Simulation summary

| compound | system | functional | remark | segregation energy from a substitutional site in bulk HfO2 (negative if bound) (most stable site) [eV] |
|---|---|---|---|---|
| La substitution for Hf at the (011) twin boundary in m-HfO$_{2}$ | charge number -1, interfacial solute concentration of one atom per 1.13 nm^2 | DD-PBE0 | not checked against measurements; no finite-size charge correction; the two grains differ in potential | -1.41 |